Simulation summary

hexagonal Rb2Se (space group P63mc, hexagonal)
functional: GGA-PBE
density: 3.16 g/cm³
cohesive energy: 2.42 eV/atom
measured: Rb2Se (Fm-3m): cohesive energy = 2.78 eV per atom (heats of formation); Rb2Se (cubic, Fm-3m): density = 3.16 g/cm³

monoclinic GaCuI2Br2 (space group C2, monoclinic)
functional: r2SCAN+rVV10
density: 4.72 g/cm³
energy above competing phases: 5 meV/atom
cohesive energy: 2.77 eV/atom

triclinic PH2Cl2 (space group P1, triclinic), no spin
functional: r2SCAN+D4
density: 1.79 g/cm³

orthorhombic Na3POS3 (space group Cmc21, orthorhombic)
functional: r²SCAN
density: 2.17 g/cm³
energy above competing phases: -11 meV/atom
cohesive energy: 3.70 eV/atom

monoclinic HfYO2N (space group Cm, monoclinic)
functional: r²SCAN
density: 8.08 g/cm³
energy above competing phases: 86 meV/atom
cohesive energy: 7.28 eV/atom

rhombohedral Fe3CoO6 (space group R32, rhombohedral)
functional: r2SCAN+U
density: 5.40 g/cm³

tetragonal BiLa2 (space group I4/mmm, tetragonal)
functional: r2SCAN+rVV10
density: 7.96 g/cm³
energy above competing phases: -32 meV/atom
cohesive energy: 4.60 eV/atom
states at Fermi level: 0.79 per eV per atom

EuSiSe3 (space group P-1)
functional: r2SCAN+rVV10
density: 5.09 g/cm³
energy above competing phases: 46 meV/atom
cohesive energy: 4.27 eV/atom

BaCrRuH6 (space group C2/c)
functional: r²SCAN
density: 4.09 g/cm³
energy above competing phases: 64 meV/atom
cohesive energy: 3.16 eV/atom

tetragonal MgH2F4 (space group P4/nbm, tetragonal)
functional: r2SCAN+rVV10
density: 2.86 g/cm³
energy above competing phases: 73 meV/atom
cohesive energy: 3.98 eV/atom

tetragonal Ta2Se (space group P4/nmm, tetragonal)
functional: r2SCAN+rVV10
density: 12.94 g/cm³
cohesive energy: 7.00 eV/atom
states at Fermi level: 0.62 per eV per atom

triclinic RbH2PO4 (space group P1, triclinic)
functional: rev-vdW-DF2
density: 2.66 g/cm³
energy above competing phases: 39 meV/atom
measured: RbH2PO4 (tetragonal, I-42d): density = 2.8 g/cm³ (single crystal, 298 K)

cubic VFe2Si (space group Fm-3m, cubic)
functional: r²SCAN
density: 7.11 g/cm³
energy above competing phases: -21 meV/atom
cohesive energy: 5.03 eV/atom
states at Fermi level: 0.36 per eV per atom

orthorhombic Tl2Na5Cl7 (space group Cmmm, orthorhombic)
functional: r²SCAN
density: 3.63 g/cm³
energy above competing phases: 31 meV/atom
cohesive energy: 3.13 eV/atom

trigonal RbCoSe2O8 (space group P-3, trigonal)
functional: r2SCAN+U
density: 3.89 g/cm³
energy above competing phases: 12 meV/atom

S8O (space group P-1)
functional: r2SCAN+D4
density: 2.02 g/cm³
energy above competing phases: 73 meV/atom
measured: S8O (Pca21): density = 2.13 g/cm³